Simulation summary

harmonic transition-state theory on RPBE//rev-vdW-DF2 gives the reaction IrCl3* → IrCl2* + Cl* on Si-terminated IrSi(011) (axes b < a < c) precovered with 3.8 N(CH3)2 per nm² (1.57 nm² cell) (remark: the layer rearranges into a higher form than its reference, and a lower one may exist; an adsorbed state may be short-lived; it may split as it lands; the saddle has no imaginary mode on a rigid slab; an earlier saddle may be higher; may be too fast, as any rise to the separated fragments isn't counted) a log₁₀ of the forward rate constant kf (s⁻¹) at 200 °C of 10.5, a log₁₀ of the forward rate constant kf (s⁻¹) at 300 °C of 10.8 and a log₁₀ of the forward rate constant kf (s⁻¹) at 400 °C of 11.0.
r2SCAN+rVV10 gives antipolar orthorhombic (Pbca) Hf₀.₅Zr₀.₅O₂ doped with 6.25 cat.% Ag, charge-compensated by oxygen vacancies on 4.69% of the O sites (stress-free, one quasi-random Hf15Zr15Ag2O61 cell) (remark: not checked against measurements) a shortest lattice parameter of the pseudocubic cell of 4.999 angstrom, an intermediate axis length of the pseudocubic unit cell of 5.112 angstrom and a longest edge of the pseudocubic cell of 5.239 angstrom.
r2SCAN with half a core hole gives an O atom (neighbours Ga at 1.86 Å (which has 5 O), Zn at 2.01 Å (5 O), In at 2.13 Å (6 O)) in amorphous In-Ga-Zn-O (In:Ga:Zn = 3:2:1) (defect-free, quenched sample 2, 1 eV broadening, energy scale calibrated to ZnO's measured peak) (remark: not checked against measurements; a learned potential made the glass) an O K-edge XANES peak height (absolute cross section, peak 1 of 2) of 0.89 Mb and a σ_abs at O K-edge peak 2 of 2 of 1.23 Mb.
ωB97X-D3(BJ) gives the gas-phase abstraction Pt(CH3)3Cp + F → Pt(CH2)(CH3)2Cp + HF a ΔSr(T = 298 K, P = 1 bar) of 22.3 J/(mol K) and a zero-point energy correction to the reaction enthalpy of -12.5 kJ/mol.